First-principles data

At the r²SCAN level, the (10-10) surface of PtAl4Si (space group R-3m) (7.3 Å film) shows a computed VBM–CBM gap of 0.0 eV. According to LDA, a neutral nickel monovacancy in GaNi4Zr (space group F-43m, no. 216) (24-atom supercell) has an electronic DOS in a window of about ±0.4 eV centered on the Fermi energy of 0.829 states/eV per atom. According to HSE03, Ca2IrO4 (space group Cmmm, no. 65) has an electronic DOS in a window of about ±0.4 eV centered on the Fermi energy of 0.333 states/eV per atom. At the MGGAC level, a two-dimensional crystal of MgO3Sn2 (space group Pmmn, no. 59) (N = 2 layers) shows an electron affinity χ of 3.1 eV. At the r²SCAN level, bismuth replacing strontium in O3SrZr (space group Pnma, no. 62) (site fraction 1/8) shows an a-axis lattice constant of 5.826 Å, a b of 8.234 Å, a c-axis length of 5.831 Å, a mean dopant–neighbour distance over the 8 closest atoms of 2.820 Å and a lattice volume change on a per-atom basis of 0.726 %. At the HSEsol level, the (001) surface of CrPd4 (space group I4/m) (3.9 Å film) (remark: not the ground state) shows a magnetic moment of 0.8 μ_B/atom. According to PBEsol, a neutral aluminum monovacancy in AlCr6P (space group Pm-3, no. 200) (32-atom supercell) has an electronic DOS in a window of about ±0.4 eV centered on the Fermi energy of 0.682 states/eV per atom. At the LDA level, carbon replacing nitrogen (site 3 of 8) in ordered In0.5Al0.5N (space group Pm, no. 6) (site fraction 1/16) shows a total spin magnetic moment of the cell of 1 μ_B and a maximum site-projected spin moment of 0.463 μ_B. At the PBEsol level, a (100) surface slab of Au2Ca2Zn (~11 Å thick, indexed on the ordered crystal's axes) shows a work function φ of 2.9 eV. At the r2SCAN+D4 level, a neutral sulfur antisite on the selenium site in ordered LuSe0.75S0.25 (space group Pm-3m, no. 221) (32-atom cell, chemical potentials of the pure elements) shows a defect formation energy of -0.9 eV. According to HSE06, a neutral nickel antisite on the magnesium site in HfMgNi4 (space group F-43m, no. 216) (24-atom supercell) has an electronic DOS in a window of about ±0.4 eV centered on the Fermi energy of 0.455 states/eV per atom. At the r2SCAN+SOC level, a neutral Sn vacancy in SrSnS2F (space group P4/nmm) (40-atom cell, from the pure elements) (remark: doubtful) shows a defect formation energy of 2.5 eV. At the HSE06 level, a (010) slab of BiScSe3 (space group P21/m, no. 11) (3.9 Å thick film) shows a computed VBM–CBM gap of 2.6 eV. According to r2SCAN+rVV10, Co5IrNb2 (space group I4/mmm, no. 139) has an electronic DOS in a window of about ±0.4 eV centered on the Fermi energy of 0.779 states/eV per atom and an excess enthalpy over a mechanical mixture of Pm-3m NbIr3 and Pm-3m NbCo3 of 15.33 meV atom⁻¹. At the HSE12 level, a (11-20) surface slab of Ga4N3P (~8 Å thick, indexed on the ordered crystal's axes) shows a computed VBM–CBM gap of 1.5 eV. According to r²SCAN, a neutral indium antisite on the platinum site (site 3 of 4) in In2Pt9Zn (space group P4/mmm, no. 123) (24-atom cell, chemical potentials of the pure elements) has a defect formation energy of -0.1 eV. According to WC, a neutral hydrogen interstitial defect in Pt12W (space group Im-3, no. 204) (26-site supercell, μ_W at the W-rich limit) (remark: doubtful: it includes the strain energy of another functional's geometry) has a defect formation energy of -0.2 eV. At the PET-MAD-S 1.6 (machine-learned potential) level, BPt2 (space group Fddd, no. 70) shows a mean atomic volume of 13 Å³/atom. At the PBEsol level, CuPd4Sn (space group C2/m, no. 12) shows a θ_D from elastic constants of 258.4 K. According to r²SCAN, Ag substituting for Mg in geikielite (MgTiO3) (space group R-3) (1 in 8) has an a-axis lattice constant of 5.079 Å, a c-axis length of 14.00 Å, a mean dopant–neighbour distance over the 6 closest atoms of 2.234 Å and a lattice volume change on a per-atom basis of 1.839 %. At the r²SCAN level, Cd substituting for Cu in RbCuO (space group I4/mmm) (1 in 12) shows a total spin magnetic moment of the cell of 1 μ_B and a maximum site-projected spin moment of 0.131 μ_B. According to PBEsol, a neutral yttrium monovacancy in CuRh3Y2 (space group R-3m, no. 166) (24-atom supercell) (remark: doubtful: the average over energy may be far from the value at the Fermi level itself, and can even change the other way) has an electronic DOS in a window of about ±0.4 eV centered on the Fermi energy of 0.779 states/eV per atom. According to optB88-vdW, a (110) film of Ir2CoGe4 (about 10 Å thick (on the ordered crystal's own axes), with Si for the outermost Ge) has an electronic DOS in a window of about ±0.2 eV centered on the Fermi energy of 0.633 states/eV per atom. According to r²SCAN, a (11-20) slab of hexagonal perovskite Cl3CoRb (13.8 Å thick film) has a magnetic moment of 0.6 μ_B/atom.